MoSeTe, sheet, two layers, parallel, Se over a hollow
functional: LDA
remark: doubtful
ionization potential: 4.3 eV

KLaSb (Imm2)
functional: LAK
density of states within about 0.4 eV of the Fermi level: 0.476 states/eV per atom

CoNi2Cu3 (P3m1)
functional: WC
net magnetic moment: 0.4 μB per atom

ordered Sn0.5Ge0.5O2 (P-42_1m), (2+2) SL
functional: PBEsol
density: 6.568 g/cm³
mean distance to the nearest neighbour: 1.930 Å
lattice constant a: 4.597 Å
lattice constant c: 6.110 Å
mean distance from Sn to its 6 nearest neighbours: 2.048 Å
mean distance from Ge to its 6 nearest neighbours: 1.922 Å

BiSbSeTe2, 2D sheet, two monolayers in the same orientation, tellurium above tellurium
functional: HSE06
theoretical band gap: 0.9 eV

PtAg2Au2 (P2/m), 1 + 1 superlattice
functional: PBEsol
mean distance from Au to its 12 nearest neighbours: 2.849 Å
mean distance from Ag to its 12 nearest neighbours: 2.850 Å

PdPtGeSi (P2_1), (2+2) SL
functional: PBE
density of states within about 0.4 eV of the Fermi level: 0.302 states/eV per atom

TiO2 (anatase)
functional: PBE
mean electronic relative permittivity: 6.716
observed: electronic permittivity = 6.25 (anatase, at 600 nm)

Bi2SSe2, 2D sheet, bilayer, 0° twist, Se atop Bi
functional: PBE+D3(BJ)
electron affinity: 5.0 eV

NaLiSb2Se4 (Pmm2), 1 + 1 superlattice
functional: PBE
formation energy: -0.6 eV per atom

ZrSSe, 2D sheet, 2L, θ = 180°, S atop Se
functional: LDA
remark: doubtful
ionization potential: 5.9 eV

Si3GeSn2 (Cm)
functional: GFN1-xTB (tight binding)
bulk modulus: 75 GPa